the aqueous cleavage of the Si-O bond of Si(CH(CH3)2)(OH)2-OSiH3 (a cluster model of a low-k film or a silane's monolayer) by HF with H3O⁺, 3 further explicit waters, etchant at 1 mol/L, its parts already together, associative path by ωB97M-V/C-PCM//B3LYP-D4 (remark: this method missed its lab check) → Gibbs energy ΔG at 25 °C of the third intermediate (an adduct) referenced to infinitely separated reactants 41.2 kJ mol⁻¹, relative free energy of the product complex (PC) at 25 °C, with the sum of the isolated reactants set to zero 10.0 kJ mol⁻¹
gas-phase abstraction Ru(dmpd)2 + OH → Ru(CH3C(CH2)CHC(CH2)CH2)(dmpd) + H2O, dmpd: 2,4-dimethylpentadienyl by ωB97M-V//ωB97X-D3(BJ) (remark: this method missed its lab check on activation energies) → enthalpy barrier at 298 K with respect to the free reactants on the doublet potential energy surface -23.6 kJ mol⁻¹
D022 Al3Nb (I4/mmm), D022 structure by r2SCAN (remark: not checked against measurements) → closed electron pocket share of the Fermi surface area 42 %, closed hole pocket share of the Fermi surface area 58 %
SiFI(ads) → SiF(ads) + I(ads) on Si-terminated tetragonal MoSi₂(112) by rev-vdW-DF2 (remark: this method missed its lab check) → activation energy from the adsorbed reactant 0.06 eV
AlN (wurtzite), Sc content 8.33% of cation sites, (0001) epitaxial film, biaxial strain of 0%, alloy modelled by one Al₄₄Sc₄N₄₈ SQS, spatially uniform P reversal passing through hexagonal BN-like layers by r2SCAN (remark: the same calculation in r2SCAN+rVV10 missed its lab check; real films switch at far lower fields) → theoretical intrinsic coercivity from the steepest slope of the polarization-reversal path, forward 35.3 MV/cm, theoretical intrinsic coercivity from the steepest slope of the polarization-reversal path, backward 35.3 MV/cm
gaseous SrBr2, name: strontium dibromide by ωB97X-D3(BJ) → Hirshfeld charge on Sr 0.91 e, q_Hirshfeld per Br atom -0.45 e
Σ5 (210)[001] symmetric tilt grain boundary in fcc Cu, uniaxial strain along the GB normal at 0 K with no lateral strain, 30-site bicrystal supercell, shortest dimension 3.6 Å, 12 Å between GBs, E_cut = 450 eV, zero strain at the clean bicrystal length, positive in tension by RPBE → normal traction at 0% strain -0.2 GPa, normal traction at 3% strain 3.8 GPa, normal traction at 6% strain 7.1 GPa, normal traction at 9% strain 9.7 GPa, normal traction at 12% strain 11.7 GPa, normal traction at 15% strain 13.4 GPa
reaction Sc(CH3NC(CH3)NCH2)Cp2* → ScCp2* + CH3NC(CH3)NCH2* on Al/Sc-terminated Al3Sc(111) by RPBE//rev-vdW-DF2 (remark: this method puts whole depositions too far uphill) → reaction energy with each species adsorbed separately 0.15 eV
gas-phase dissociative electron attachment e⁻ + AlCl3(PMe3) → AlCl2(PMe3)⁻ + Cl by ωB97M-V//ωB97X-D3(BJ) (remark: not checked against measurements) → thermochemical threshold at 0 K 3.92 eV
theta-Al₂O₃, Vac_{Al}-Vac_{O}, 0 charge state, total spin 1/2, 4-fold coordinated Al site (mean Al–O distance 1.77 Å) and 3-fold coordinated O site (mean O–Al distance 1.83 Å), approximate point group Cs by r²SCAN on HSE06 geometries → sum of Al atomic spin populations -0.01 electrons, sum of O atomic spin populations 1.01 electrons
4H-CSi, Ir_{Si} center, most stable geometry for each charge state by r2SCAN (remark: not checked against measurements) → relaxation volume ΔV_rel of the 0 charge state 6.1 Å³, strain derivative of the formation energy in charge state 0 under tensile biaxial strain in the (001) plane -102 meV/%, strain derivative of the defect formation energy under uniaxial tension along [100], charge state 0 -41 meV/%
bare W(110), reaction HfCp(NMe2)3 → C11H22HfN3* + H* (by C-H scission; HfCp(NMe2)3 = (cyclopentadienyl)tris(dimethylamido)hafnium) at a full inhibitor layer of pyridine (bound by pyridine → C5H4N* + ½ H2; 4.7 per nm²), less one molecule per cell,, 1.48 nm² cell, gas at 10 Pa by transition-state theory on optB88-vdW//r²SCAN+rVV10 (remark: not checked against measurements; a product has no bond to the surface, and might desorb; the inhibitors move aside, over an unknown barrier; with estimated vibrations) → log10 of the reverse rate constant in s⁻¹ at 250 °C 6.0
otherwise H-terminated Si(111), reaction PH3(g) → PH2* + H* (dissociative adsorption) at two neighbouring top atoms (bare Si and bare Si), 1.15 nm² supercell by rev-vdW-DF2//r²SCAN+rVV10 (remark: not checked against measurements) → binding energy before reaction (negative if bound) -1.14 eV, product energy referenced to the separated reactants -2.62 eV
GaN(0001) surface with 75% of the surface Ga sites terminated by OH and 25% by H₂O, band of the scissor of OH2 bonded to Ga (the lower in wavenumber of 2 such; 2 modes per cell), 1.0 nm² surface cell by PBEsol (remark: the slab has an unscreened polarization field) → mean harmonic wavenumber weighted by IR intensity 1454 cm^-1
methylated a-SiO₂ slab modeling SiOCH, bearing 2.8 Si-CH₃ groups and 1.4 OH groups per nm², reaction O-[C3H9Si]* + SiH2I2 → O-SiH2I* + [C3H9Si]I at a full inhibitor layer of (dimethylamino)trimethylsilane (bound by SiMe3(NMe2) + H* → SiC3H9* + C2H7N; 0.7 per nm²), surface cell area 1.45 nm² by rev-vdW-DF2//r²SCAN+rVV10 (remark: not checked against measurements; one patch of a glass that a learned potential made; the slab may have a lower form) → ETS − E(separated reactants) 1.72 eV, transition-state energy relative to the adsorbed state 2.20 eV, adsorbed-product state energy with respect to the isolated reactants -0.32 eV, overall reaction energy, separated reactants to separated products 0.03 eV
interstitial H in a stack of monoclinic HfO₂(001) sandwiched between TaN(001) electrodes, d = 1.8 Å from the electrode's outermost plane, interface 1, 7.5×10¹³ cm^-2 by HSE06 (remark: one site in one model; includes a wider rearrangement of the stack; only its sign was checked against measurements) → change in the barrier to electrons at the gate electrode (positive when the effective work function goes up) 0.03 eV